1. P (P-3m1): r²SCAN+rVV10 and r²SCAN total infrared intensity 0.00 km/mol